{"formula": "PbMgSSe", "sg": "R3m", "xc": "PBE", "lattice parameter a [angstrom]": 4.171, "cell parameter along the c axis [angstrom]": 22.47, "calculated density [g/cc]": 5.040, "nearest-neighbor distance averaged over all atoms [angstrom]": 2.587, "min. Se–1NN distance [angstrom]": 2.607, "distance from Se to its farthest first-shell neighbor [angstrom]": 2.607}